First-principles data

Task: estimate the PBEsol result for the (110) surface of galena (PbS) (thickness t = 18.8 Å).
Answer: theoretical E_gap 0.0 eV
Measurements on bulk PbS (Fm-3m) find a band gap of 0.41 eV (direct).

Q: What does LDA give for layered LiMoO2 (R-3m)?
A: The theoretical E_gap is 0.0 eV.

Task: estimate the PBE0@PBE result for the (10-10) surface of 4H-SiC (H-terminated 5.3 Å slab).
Answer: theoretical E_gap 4.9 eV
In experiments on bulk SiC (4H, P63mc), the band gap is 3.26 eV (below 5 K).

Q: What does HSEsol give for the (010) surface of yttrium scandium gallium nitride Y2ScGaN4 (Cm) (thickness t = 8.1 Å)?
A: The theoretical E_gap is 1.4 eV.

Task: estimate the PBE result for a (110) slab of Sc2BC2 (t ≈ 9 Å, outermost Sc atoms replaced with Ga).
Answer: theoretical E_gap 0.0 eV

Q: What does HSE06@PBE give for a 2D slab of hafnium zirconium selenide HfZrSe4 (C2/m) (thickness 1 layer)?
A: The theoretical E_gap is 1.2 eV.

Q: What does HSE06@PBE give for the (11-20) surface of LiYS2 (R-3m) (5.8 Å film)?
A: The theoretical E_gap is 2.4 eV.

Task: estimate the PBE0@PBE result for the (10-10) surface of Mg4PBr5 (P-62m) (thickness t = 13.6 Å).
Answer: theoretical E_gap 3.9 eV

Task: estimate the HSE06 result for the gold chloride AuCl (I41/amd).
Answer: theoretical E_gap 2.3 eV

Q: What does RPBE give for Si5C4Sn (P1)?
A: The theoretical E_gap is 0.0 eV.

Q: What does HSE06@PBE give for CdHg3I5Br3 (Pmm2)?
A: The theoretical E_gap is 2.0 eV.

Task: estimate the HSE06@PBE result for a sheet of WMo2S3Se3 (Cm) (1 layer).
Answer: theoretical E_gap 2.2 eV

Q: What does WC give for the (100) surface of ε-Ag3Sn (thickness t = 4.8 Å)?
A: The theoretical E_gap is 0.0 eV.
Experiment gives bulk Ag3Sn (Pmmn) a band gap of 0 eV (a metal, no gap).

Task: estimate the r²SCAN result for a 2D slab of Ni2SbPS6 (P31m) (thickness 1 layer).
Answer: theoretical E_gap 0.0 eV

Q: What does HSE06@PBE give for the (110) surface of zincblende AlAs (F-43m) (thickness t = 14.1 Å)?
A: The theoretical E_gap is 1.5 eV.
Experimentally, bulk AlAs (F-43m) has a band gap of 2.16 eV (approximate).

Q: What does revTPSS give for In2GaAs3 (I-4m2)?
A: The theoretical E_gap is 0.0 eV.